Computed values

At the PBEsol on HSE06 geometries level, interstitial O (charge -2; 0.6 Å into the amorphous SiO2 from the interface at the C face (000-1) of 4H-SiC; nearest its centre are O at 0.0 Å, C at 1.4 Å and Si at 1.7 Å) in a stack of nitrided SiO₂ film on the polar 4H-SiC surfaces (remark: atoms' shifts narrowly missed their lab check; one small model of the interface; a lower structure may be missing) shows a defect-induced initial-state C 1s core-level shift for one atom 1.4 Å from the defect center of -1.63 eV, a defect-induced initial-state Si 2p core-level shift for one atom 1.7 Å from the defect center of -1.53 eV, a defect-induced initial-state O 1s core-level shift for one atom 2.3 Å from the defect center of -2.42 eV, a defect-induced initial-state Si 2p core-level shift for one atom 2.4 Å from the defect center of -0.99 eV, a defect-induced initial-state O 1s core-level shift for one atom 2.4 Å from the defect center of -2.87 eV and an initial-state Si 2p core-electron binding energy shift (ΔCEBE) induced by the defect on one atom lying 2.7 Å from its centre, the lower in value of 2 classes at that radius of -1.00 eV.